cubic Al3Sc (scandium trialuminide) in Pm-3m, #221, Mn_Al defect, element-rich limits at μ_i = μ_i(pure element) or where a vacancy formation energy reaches zero, other compounds neglected / PBEsol on r2SCAN geometries (remark: not checked against measurements) / solution energy (Al-rich, Mn from bulk Mn): 0.69 eV / solution energy (Sc-rich, Mn from bulk Mn): 0.06 eV